Simulation summary

| formula | symmetry | theory | remark | energy of mixing from InGa3P2Bi2 and InAl3P2Bi2 in the Amm2 structure [meV/atom] |
|---|---|---|---|---|
| InAlGa2P2Bi2 | Amm2 | r2SCAN+D4 | doubtful: it includes the strain energy of another functional's geometry | 2.638 |